RPBE on r2SCAN geometries predicts that Rh at an interstitial site (Rh$_{i}$) in NbB$_2$ (niobium diboride) in P6/mmm (remark: not checked against measurements; it pushes an atom of B off its site) has an E$_{sol}$(Rh) vs. bulk Rh of 5.79 eV.